Computed values

Formula  Case  Functional  Remark  Vertical charge transition level above the VBM of amorphous ZrO₂ (charge +1 → 0) [eV]  Relaxation energy after the vertical transition from charge +1 to 0 [eV]  Vertical charge transition level above the VBM of amorphous ZrO₂ (charge 0 → +1) [eV]  Relaxation energy after the vertical transition from charge 0 to +1 [eV]  Mass-weighted distortion ΔQ (+1/0) [amu^½ Å]
an O vacancy near the interface of amorphous ZrO2 on amorphous Al2O3  4.1 Å into the amorphous ZrO2 from interface 2, at a site bonded to 3 Zr  HSE  one site in one model; a metastable level; the glass itself may hold the carrier; not converged with the cell's size; this method missed its lab check  5.04  0.75  3.45  0.84  2.8